Simulation summary

compound & symmetry & case & method & remark & result \\
\hline
Zr2CoNi & Amm2 & - & GAM & - & density of electronic states g(E) within roughly 0.2 eV on either side of the Fermi level 0.920 states/eV per atom; Fermi-surface average of vF 2.546 10⁵ m/s \\
Ag2AuSb4 & C2/m & - & r2SCAN & - & density of electronic states g(E) within roughly 0.2 eV on either side of the Fermi level 0.491 states/eV per atom \\
lanthanum scandium bismuth antimonide (La₃ScBiSb₃) & Amm2 & lattice fixed to that of La₃YBiSb₃ & LAK & - & density of electronic states g(E) within roughly 0.2 eV on either side of the Fermi level 0.099 states/eV per atom \\
ScAuIn₅ intermetallic & P4/mmm & - & r2SCAN & - & density of electronic states g(E) within roughly 0.2 eV on either side of the Fermi level 0.396 states/eV per atom \\
Sc₄AuAg₂Cd intermetallic & R-3m & - & SCAN & - & density of electronic states g(E) within roughly 0.2 eV on either side of the Fermi level 0.654 states/eV per atom \\
Cd₂PtSn intermetallic & Cmc2₁ & [001] axis strained by +1%, remaining dimensions unchanged & PBEsol & - & density of electronic states g(E) within roughly 0.2 eV on either side of the Fermi level 0.337 states/eV per atom \\
Sc₂IrCo intermetallic & P4/mmm & - & PBEsol+SOC & - & density of electronic states g(E) within roughly 0.2 eV on either side of the Fermi level 0.376 states/eV per atom; maximum local spin moment 0.415 Bohr magnetons; largest absolute orbital contribution to an atom's magnetic moment 0.012 Bohr magnetons \\
ScSbS₂ & C2/c & - & HSE06 & - & density of electronic states g(E) within roughly 0.2 eV on either side of the Fermi level 0.151 states/eV per atom \\
Ca2CoO2Cl2 & I4/mmm & - & r2SCAN+rVV10 & - & density of electronic states g(E) within roughly 0.2 eV on either side of the Fermi level 0.098 states/eV per atom; electron spin polarization in an energy window around EF -36.28 %; maximum local spin moment 2.349 Bohr magnetons \\
HfTaNbWC₄ & Cm & - & r2SCAN & - & density of electronic states g(E) within roughly 0.2 eV on either side of the Fermi level 0.297 states/eV per atom \\
niobium cobalt boride (NbCo₄B₂) & Cmmm & FM & r2SCAN & - & density of electronic states g(E) within roughly 0.2 eV on either side of the Fermi level 0.583 states/eV per atom; electron spin polarization in an energy window around EF -26.08 %; maximum local spin moment 1.453 Bohr magnetons \\
Ti₅In₄Ga intermetallic & P4/mmm & uniaxially strained by -3% along [110] & LDA & - & density of electronic states g(E) within roughly 0.2 eV on either side of the Fermi level 0.845 states/eV per atom \\
scandium zirconium tantalum nitride (Sc₂ZrTaN₄) & P2/m & [001] axis strained by +2.25%, remaining dimensions unchanged & LDA & - & density of electronic states g(E) within roughly 0.2 eV on either side of the Fermi level 0.283 states/eV per atom \\
Ca6Sc2O & Fm-3m & - & HSE06 & - & density of electronic states g(E) within roughly 0.2 eV on either side of the Fermi level 0.860 states/eV per atom; arithmetic mean of the Voigt and Reuss shear moduli 12.25 GPa; modulus of elasticity (Hill average) 32.33 GPa; elastic stiffness coefficient c11 35.19 GPa; elastic stiffness coefficient c12 27.10 GPa; elastic stiffness coefficient c44 24.62 GPa \\
titanium hafnium vanadium nitride (Ti₂HfVN₄) & R3m & (0001)-plane biaxial strain: +3%, cell clamped out of plane & mBEEF & - & density of electronic states g(E) within roughly 0.2 eV on either side of the Fermi level 0.524 states/eV per atom; strain energy Es 31.80 meV/atom; average in-plane stress (tensile positive) 17.30 GPa \\
L12 Ni₃Sn & - & uniaxially strained by +2.4% along [001] & LAK & doubtful: the average over energy may be far from the value at the Fermi level itself, and can even change the other way & density of electronic states g(E) within roughly 0.2 eV on either side of the Fermi level 0.675 states/eV per atom \\
epsilon-TaN & P-62m & under +2.4% shear between [1-100] and [11-20] & LDA & - & density of electronic states g(E) within roughly 0.2 eV on either side of the Fermi level 0.106 states/eV per atom \\
thallium tungsten bromide (Tl₂WBr₆) & Fm-3m & -3% (111) biaxial strain & r2SCAN & - & density of electronic states g(E) within roughly 0.2 eV on either side of the Fermi level 1.059 states/eV per atom; strain energy Es 7.754 meV/atom; average in-plane stress (tensile positive) -1.523 GPa \\
MoAu₈ intermetallic & I4/mmm & - & r2SCAN & - & density of electronic states g(E) within roughly 0.2 eV on either side of the Fermi level 0.544 states/eV per atom; electron spin polarization in an energy window around EF -7.11 %; maximum local spin moment 2.494 Bohr magnetons \\
scandium ruthenium arsenide (ScRu₂As₂) & I4/mmm & - & OFR2 & - & density of electronic states g(E) within roughly 0.2 eV on either side of the Fermi level 0.436 states/eV per atom \\
LaIr₂Zn₂ intermetallic & I4/mmm & under +5.4% shear between [100] and [001] & LDA (VWN) & - & density of electronic states g(E) within roughly 0.2 eV on either side of the Fermi level 0.457 states/eV per atom \\
Ti₄RuAu intermetallic & P4/mmm & uniaxially strained by +3.6% along [001] & r2SCAN & - & density of electronic states g(E) within roughly 0.2 eV on either side of the Fermi level 0.529 states/eV per atom; uniaxial stress σ (positive in tension) 4.595 GPa \\
barium cadmium indium silicide (Ba₂Cd₄InSi₃) & P-4m2 & - & AM05 & - & density of electronic states g(E) within roughly 0.2 eV on either side of the Fermi level 0.289 states/eV per atom \\
CoSn₈ intermetallic & P-62m & - & PBEsol & doubtful & density of electronic states g(E) within roughly 0.2 eV on either side of the Fermi level 0.510 states/eV per atom \\